Computed values

Formula  Space group  Functional  Remark  Enthalpy of formation [eV per atom]  measured
Pb2ZrTiO6  Pmm2, #25  DFT (PBEsol)  doubtful: it includes the strain energy of another functional's geometry  -2.5  -
In2GaScN4  I-4, #82  SevenNet-l3i5 (machine-learned potential)  -  -0.5  -
CuBiTe2  R-3m, #166  DFT (PBEsol)  -  -0.1  CuBiTe2 (phase not stated): formation enthalpy -61.3 kJ/mol (298 K, EMF)
SiC  P-6m2, #187  DFT (PBE)  doubtful: it includes the strain energy of another functional's geometry  1.0  SiC (β, cubic, F-43m): formation enthalpy -65.3 kJ/mol (298 K)
Pb2InVO6  P4/mmm, #123  rSCAN  doubtful: it includes the strain energy of another functional's geometry  -1.8  -
Cs2CuYCl6  Fm-3m  DFT (PBEsol)  -  -1.9  -
LaAl3O6  R3, #146  DFT (PBEsol)  doubtful: it includes the strain energy of another functional's geometry  -3.1  -
MnFePtNi5  Imma, #74  DFT (PBE)  -  -0.2  -
Hg4SnSeTe4  R3m, #160  DFT (PBEsol)  -  -0.1  -
HgZnSSe  R3m, #160  PET-OMAD-S (machine-learned potential)  -  -0.4  -
double perovskite Eu2HoTaO6  -  PBE+U  -  -3.6  -
cubic BaSO4  -  MACE-MPA-0 (machine-learned potential)  -  -2.3  BaSO4 (Pnma): formation enthalpy -1473.2 kJ/mol (298 K)